According to r2SCAN shifted to the HSE06 gap with spin–orbit coupling, ThPoO [P4/nmm] has a calculated onset above band gap of 0.14 eV, an onset of direct absorption at 10 per μm of 2.11 eV, a direct absorption at 589 nm of 9.9 per μm and an efficiency of an ideal solar cell 0.5 μm thick by direct absorption of 12.4 %.

At the r2SCAN+rVV10 shifted to the HSE06 gap level, Sb$_2$SeSI$_2$ [Pm, no. 6] shows a calculated onset above band gap of 0.40 eV, an onset of direct absorption at 10 per μm of 2.46 eV, a direct absorption at 589 nm of 0.41 per μm and an efficiency of an ideal solar cell 0.5 μm thick by direct absorption of 17.0 %.

According to r2SCAN+rVV10 shifted to the HSE06 gap, Na$_2$HfGeTe$_4$ [P2/m, no. 10] has a calculated onset above band gap of 0.63 eV, an onset of direct absorption at 10 per μm of 1.80 eV and an efficiency of an ideal solar cell 0.5 μm thick by direct absorption of 14.4 %.

According to r2SCAN+rVV10 shifted to the HSE06 gap, RbNaCdTe2 [I-4m2] has a calculated onset above band gap of 0.09 eV, an onset of direct absorption at 10 per μm of 2.87 eV, a direct absorption at 589 nm of 1.7 per μm and an efficiency of an ideal solar cell 0.5 μm thick by direct absorption of 22.4 %.